DFT results

According to r2SCAN+rVV10, hexagonal Au₂AgSn (P6̄m2, #187) has a D(E) averaged from about 0.2 eV below to about 0.2 eV above E_F of 0.489 states/eV per atom and an average band velocity magnitude at E_F of 7.994 10⁵ m/s. According to r²SCAN, η-AuSn₄ (Ccce, #68) has a D(E) averaged from about 0.2 eV below to about 0.2 eV above E_F of 0.400 states/eV per atom. According to SevenNet-l3i5 (machine-learned potential), monoclinic Lu₃In₂As₅ (C2/m, #12) has a volume of 23.6 Å³ per atom. According to r²SCAN, Cs2PbF6 (Fm-3m) (remark: doubtful) has a reciprocal of the direction-averaged inverse hole effective mass of 6.059 m₀.